## the gas-phase reaction CrO2Cl2 → CrOCl2 + O
PBE0-D3(BJ) results
remark: not checked against measurements
bond-breaking enthalpy at 298 K: 344.1 kJ/mol
ΔrS(298 K, 1 bar): 163 J/(mol K)

## C (carbon) (space group Fd-3m), cleavage along the (111) plane, cleaved between layers 1.54 Å apart, reconstructed surface cell 2.52 × 4.36 Å
PBEsol on rescaled r²SCAN geometries results
remark: not checked against measurements; may be of another magnetic state
relaxed cleavage energy (sum over both faces, most stable structure found in r2SCAN): 7.57 J m⁻²

## Si(100)-(2×1), with one Cl on each dimer atom, AsH3 adsorbed, 1.18 nm² cell
r²SCAN+rVV10 results
supercell dipole moment change due to adsorption, positive when the positive end points to the vacuum: 0.03 e Å
zero-point energy correction to the adsorption energy: 0.02 eV
harmonic adsorption entropy at 250 °C and 1 bar: -107 J/(mol K)

## GaLaNi (space group P2_1/c), structure optimized with r2SCAN, axes chosen so that c > b > a
r²SCAN with spin–orbit coupling results
resistivity-mean free path product ρλ in the constant-λ approximation (from the orientationally averaged conductivity): 31.6 ×10⁻¹⁶ Ω m²

## formation of MoH(SiH3O)Cl4 from MoOCl4 and SiH4 via gas-phase addition
r²SCAN-D4//ωB97X-D3(BJ) results
remark: not checked against measurements; a species has a lower, rearranged form
heat of reaction ΔH at 298 K: 11.5 kJ/mol

## defective SrHfO3 in the perovskite structure with 1 Sr vacancy and 2 Hf-site Ta per 8 f.u., lowest-energy configuration found, zero stress, space group P1, pseudocubic axes with a ≤ b ≤ c
r²SCAN+rVV10 results
remark: not checked against measurements; includes local shifts around the defects
mean Hf polar displacement along the a axis: 0.002 Å
polar displacement parallel to b averaged over hafnium sites: 0.004 Å
mean polar off-centring of hafnium along the c axis: 0.016 Å

## amorphous HfO2 with 6.7 OH per nm², reaction [C2H3O2]* + HfCl4 → Cl* + [C2H3O2]HfCl3* at a full inhibitor layer of acetic acid (bound by AcOH + OH* → C2H3O2* + H2O; 6.7 per nm²), less one molecule per cell,, 1.19 nm² cell
HSE06-D3(BJ)//r²SCAN+rVV10 results
remark: not checked against measurements; an unconfirmed saddle; one patch of a glass that a learned potential made
TS energy relative to separated reactants: -0.27 eV
barrier height measured from the adsorbed state: 1.52 eV

## H/InP(001)-(2×2), reaction P2(g) → P2* (adsorption of a growth species), one H on each dimer, 1.39 nm² cell
r²SCAN+rVV10 results
remark: its k-points omit Γ, so the gap may be too wide
highest occupied level of the slab (before adsorption, relative to vacuum): -5.05 eV
lowest unoccupied level of the slab (before adsorption, relative to vacuum): -3.59 eV
highest occupied level of the slab (with the molecule adsorbed, relative to vacuum): -5.19 eV
lowest unoccupied level of the slab (with the molecule adsorbed, relative to vacuum): -3.94 eV

## gaseous SnH2(NCMe)⁻, doublet, in loosely held pieces, anion of: (acetonitrile)dihydridotin
ωB97X-D3(BJ) results
minimum internuclear distance r_min(Sn–H): 1.803 Å
Sn–N interatomic distance: 6.499 Å

## Al3Sc (space group Pm-3m), P migration by the interstitial mechanism, at the highest saddle for diffusion in three dimensions, P next to 3 Al and 2 Sc
r2SCAN results
remark: rough, from a coarse k-mesh
Ω_rel: 31.2 Å3

## zinc-blende boron nitride, Ni_B, atoms exchanged with reservoirs of the pure elements
rev-vdW-DF2 with HSE06 band edges results
remark: not converged with the cell's size; not checked against measurements
defect formation energy at mid-gap: 7.35 eV
most stable charge state with the Fermi level at midgap: 0.00 e

## TaSi2 (tantalum disilicide) (space group P6_222), Cl_i
r²SCAN + defect scattering theory results
remark: not checked against measurements; a host atom left its site as it relaxed; another form has nearly the same energy
Tr(Δρ_0)/(3c) (c → 0): 57.9 μΩ cm per at.%
residual resistivity increase per at.% of defects along [100], dilute limit: 65.1 μΩ cm per at.%
specific residual resistivity along the c axis (dilute limit): 43.4 μΩ cm per at.%

## CH3C(O)CHCCH2 adspecies on the Si-terminated (011) surface of IrSi (cell axes b < a < c)
RPBE//rev-vdW-DF2 results
remark: the same calculation in rev-vdW-DF2 missed its lab check
ΔE_ads (negative for stable adsorption): -1.54 eV
ΔE_f (vs. CH4(g), H2O(g), H2(g)): 6.22 eV

## low quartz (silica), Ir_Si, total magnetic moment 2 μB for q = +1 and 3 μB for q = 0, metastable configuration at q = +1
DD-r²SCAN results
remark: from an extrapolated curve; such barriers missed their lab check, and real ones can be far lower
ΔE_b for hole capture, q = 0 (classical, from potential energy curves along the configuration coordinate): 0.67 eV

## surface reaction BHCl2_ads → BCl2_ads + H_ads on single-crystal Mo(111)
rev-vdW-DF2 results
remark: not checked against measurements
reaction energy with each species adsorbed separately: 0.39 eV

## Hf0.5Zr0.5O2 in the tetragonal P42/nmc structure with Al replacing 3.12% of the cations and F replacing 1.56% of the anions, cell and ions relaxed to zero stress, single Zr16Hf15AlO63F SQS cell
HSE06 results
remark: not checked against measurements; the tetragonal cell is distorted, and is tetragonal only on average
average high-frequency dielectric constant ε_∞: 4.48